Calculated properties

When an In atom (bonded to 6 O at 2.09 to 2.25 Å) in In-Ga-Zn oxide (amorphous, 2:3:1 metal atomic ratio) (quenched structure 2, no defects) is calculated with LAK on r²SCAN geometries (remark: such values missed their lab check, which had only other elements; a learned potential made the glass), the ¹¹⁵In quadrupolar coupling constant C_Q is 200 MHz.